| compound | symmetry | method | atomic volume [Å³/atom] |
|---|---|---|---|
| C14 Laves phase NbFe2 | #194 | revPBE+D3 | 12.4 |
| Ta5Ge3 | #140 | HSE06 hybrid DFT | 16.4 |